Within DFT (PBEsol), manganese monotelluride (I4/m) (remark: doubtful: the cell is unstable against strain in DFT) is found to have an elastic constant C11 of 43.62 GPa, an elastic constant C12 of 73.79 GPa, an elastic constant C13 of 39.07 GPa, an elastic constant C33 of 119.1 GPa and an elastic constant C44 of 39.37 GPa.

intermetallic PdAl (P2₁3) was studied in EAM (force field), where its elastic constant C11 equals 53.39 GPa, its elastic constant C12 equals 121.3 GPa and its elastic constant C44 equals 8.70 GPa.

intermetallic Ti₂MoNi (P4/mmm) (at the lattice parameters of Ti₂MoPd) was studied in hybrid DFT (HSE06) (remark: doubtful), where its elastic constant C11 equals 221.2 GPa and its elastic constant C12 equals 111.3 GPa.

Within PET-MAD-S 1.6 (machine-learned potential), intermetallic Zr₂PdZn (Fm3̄m) is found to have an elastic constant C11 of 94.40 GPa, an elastic constant C12 of 126.6 GPa and an elastic constant C44 of 32.89 GPa.

GaAsO₃ (R3m) was studied in MACE-MPA-0 (machine-learned potential) (remark: doubtful: the cell is unstable against strain in DFT), where its elastic constant C11 equals 191.2 GPa, its elastic constant C12 equals 105.5 GPa, its elastic constant C13 equals 18.86 GPa, its elastic constant C33 equals 103.7 GPa and its elastic constant C44 equals 2.58 GPa.

Within hybrid DFT (HSE06), InBr2I (P63/mmc) is found to have an elastic constant C11 of 8.96 GPa, an elastic constant C12 of 6.72 GPa, an elastic constant C13 of 10.23 GPa, an elastic constant C33 of 22.80 GPa and an elastic constant C44 of -0.23 GPa.

CuGeF₆ (P3̄1c) was studied in SevenNet-0 (machine-learned potential), where its elastic constant C11 equals 55.11 GPa, its elastic constant C12 equals 19.04 GPa, its elastic constant C13 equals 19.37 GPa, its elastic constant C33 equals 89.64 GPa and its elastic constant C44 equals -19.14 GPa.

Within DFT (PBEsol), titanium tungsten carbide (Ti₂W₂C₃) (R3̄m) (remark: doubtful: the cell is unstable against strain in DFT) is found to have an elastic constant C11 of 468.8 GPa, an elastic constant C12 of 179.3 GPa, an elastic constant C13 of 131.1 GPa, an elastic constant C33 of 360.9 GPa and an elastic constant C44 of -44.27 GPa.

Na2IrBr5 (P4/mmm) was studied in MACE-MPA-0 (machine-learned potential), where its elastic constant C11 equals 26.09 GPa, its elastic constant C12 equals 0.11 GPa, its elastic constant C13 equals 3.55 GPa, its elastic constant C33 equals 60.91 GPa and its elastic constant C44 equals -15.87 GPa.

Within hybrid DFT (HSE06), Ru₆BSi₂ (P6̄2m) (remark: doubtful: the cell is unstable against strain in DFT) is found to have an elastic constant C11 of 311.4 GPa, an elastic constant C12 of 423.8 GPa, an elastic constant C13 of 191.9 GPa, an elastic constant C33 of 542.2 GPa and an elastic constant C44 of 178.2 GPa.

ScAl6BP8 (P3m1) was studied in SevenNet-l3i5 (machine-learned potential), where its elastic constant C11 equals 109.4 GPa, its elastic constant C12 equals 68.89 GPa, its elastic constant C13 equals 53.58 GPa, its elastic constant C33 equals 177.7 GPa and its elastic constant C44 equals -3.92 GPa.

lead metastannate (R3̄) (at the lattice parameters of CaSnO₃) was studied in MACE-MPA-0 (machine-learned potential), where its elastic constant C11 equals 243.9 GPa, its elastic constant C12 equals 159.0 GPa, its elastic constant C13 equals 75.12 GPa, its elastic constant C33 equals -24.30 GPa and its elastic constant C44 equals 33.33 GPa.

rubidium silver cobalt chloride (Rb₂AgCoCl₆) (P3̄m1) was studied in PET-OMat-S (machine-learned potential), where its elastic constant C11 equals 20.05 GPa, its elastic constant C12 equals 6.18 GPa, its elastic constant C13 equals 0.67 GPa, its elastic constant C33 equals 30.79 GPa and its elastic constant C44 equals 0.29 GPa.

Within PET-MAD-S 1.6 (machine-learned potential), intermetallic Au₂CuBi (Fm3̄m) is found to have an elastic constant C11 of 75.85 GPa, an elastic constant C12 of 99.47 GPa and an elastic constant C44 of -74.95 GPa.

cobalt gold copper antimonide (Co₂Au₂CuSb) (P6̄m2) was studied in SevenNet-l3i5 (machine-learned potential), where its elastic constant C11 equals 225.9 GPa, its elastic constant C12 equals 168.3 GPa, its elastic constant C13 equals 115.9 GPa, its elastic constant C33 equals 163.4 GPa and its elastic constant C44 equals -28.61 GPa.

Within SevenNet-0 (machine-learned potential), IrNi7Ge4 (P-3m1) is found to have an elastic constant C11 of 222.3 GPa, an elastic constant C12 of 232.0 GPa, an elastic constant C13 of 121.8 GPa, an elastic constant C33 of 233.3 GPa and an elastic constant C44 of 14.77 GPa.

Na₂ZnSiTe₄ (I4̄) (2 GPa) was studied in PET-MAD-S 1.6 (machine-learned potential), where its elastic constant C11 equals 62.10 GPa, its elastic constant C12 equals 32.28 GPa, its elastic constant C13 equals 28.20 GPa, its elastic constant C33 equals 26.32 GPa and its elastic constant C44 equals 13.83 GPa.

intermetallic Ti₅Pt₄Al (P4/mmm) was studied in DFT (PBEsol) (remark: doubtful: the cell is unstable against strain in DFT), where its elastic constant C11 equals 176.1 GPa, its elastic constant C12 equals 225.0 GPa, its elastic constant C13 equals 138.3 GPa, its elastic constant C33 equals 293.1 GPa and its elastic constant C44 equals 67.69 GPa.

Within hybrid DFT (HSE06), intermetallic RhPtAgAl (F4̄3m) (remark: doubtful: the cell is unstable against strain in DFT) is found to have an elastic constant C11 of 157.1 GPa, an elastic constant C12 of 197.4 GPa and an elastic constant C44 of 19.85 GPa.

Within rigid-ion Morse (force field), lithium scandium oxide (R3̄m) is found to have an elastic constant C11 of 220.6 GPa, an elastic constant C12 of 64.77 GPa, an elastic constant C13 of 59.25 GPa, an elastic constant C33 of 384.4 GPa and an elastic constant C44 of -9.17 GPa.

Within PET-OMat-S (machine-learned potential), In4NSb3 (P3m1) (remark: doubtful: the cell is unstable against strain in DFT) is found to have an elastic constant C11 of 12.84 GPa, an elastic constant C12 of 71.49 GPa, an elastic constant C13 of 26.89 GPa, an elastic constant C33 of 80.27 GPa and an elastic constant C44 of 13.61 GPa.

Within MACE-MPA-0 (machine-learned potential), iron diboride (P6/mmm) (at the lattice parameters of AlB₂) is found to have an elastic constant C11 of 354.6 GPa, an elastic constant C12 of 145.8 GPa, an elastic constant C13 of 12.55 GPa, an elastic constant C33 of -9.72 GPa and an elastic constant C44 of -22.19 GPa.

MgNbFe2 (Fm-3m) was studied in DFT (r2SCAN) (remark: doubtful: the cell is unstable against strain in DFT), where its elastic constant C11 equals 80.28 GPa, its elastic constant C12 equals 107.7 GPa and its elastic constant C44 equals 60.45 GPa.

Within DFT (r2SCAN), SrCu3Ge4O12 (Im-3) (remark: doubtful: two programs disagree under PBEsol) is found to have an elastic constant C11 of 417.9 GPa, a Poisson's ratio (Hill average) of 0.250 and a longitudinal speed of sound in a polycrystal of 7.909 km/s.

Ni2Ag2In5Bi (P3m1) was studied in SevenNet-0 (machine-learned potential), where its elastic constant C11 equals 73.29 GPa, its elastic constant C12 equals 65.13 GPa, its elastic constant C13 equals 47.53 GPa, its elastic constant C33 equals 67.03 GPa and its elastic constant C44 equals 5.38 GPa.

intermetallic WAl₄ (I4/m) was studied in DFT (PBEsol) (remark: doubtful: the cell is unstable against strain in DFT), where its elastic constant C11 equals 138.7 GPa, its elastic constant C12 equals 173.7 GPa, its elastic constant C13 equals 94.30 GPa, its elastic constant C33 equals 213.5 GPa and its elastic constant C44 equals 54.73 GPa.

Within SevenNet-0 (machine-learned potential), gold tantalum bromide (AuTaBr₆) (R3̄) is found to have an elastic constant C11 of -18.90 GPa, an elastic constant C12 of 48.88 GPa, an elastic constant C13 of 11.48 GPa, an elastic constant C33 of 28.24 GPa and an elastic constant C44 of -74.71 GPa.

Within MACE-MPA-0 (machine-learned potential), bcc copper is found to have an elastic constant C11 of 117.5 GPa, an elastic constant C12 of 131.5 GPa and an elastic constant C44 of 94.66 GPa.

Within DFT (r2SCAN), B2 NbRu (Pm-3m) (remark: doubtful: the cell is unstable against strain in DFT) is found to have an elastic constant C11 of 146.2 GPa, an elastic constant C12 of 301.1 GPa and an elastic constant C44 of 72.29 GPa.

intermetallic MnFePb₂ (P4/mmm) was studied in PET-OMat-S (machine-learned potential) (remark: doubtful: it relaxed to a cell whose proportions differ from the given one's by over 8%), where its elastic constant C11 equals 61.66 GPa, its elastic constant C12 equals 75.45 GPa, its elastic constant C13 equals 59.29 GPa, its elastic constant C33 equals 78.63 GPa and its elastic constant C44 equals 2.48 GPa.

Within PET-OMAD-S (machine-learned potential), Sb₂AlP₂As (I4/mmm) is found to have an elastic constant C11 of 130.6 GPa, an elastic constant C12 of 85.20 GPa, an elastic constant C13 of 24.93 GPa, an elastic constant C33 of 188.0 GPa and an elastic constant C44 of -11.35 GPa.

Within PET-OMAD-S (machine-learned potential), intermetallic YAu₂Al (Fm3̄m) is found to have an elastic constant C11 of 125.8 GPa, an elastic constant C12 of 95.21 GPa and an elastic constant C44 of -8.21 GPa.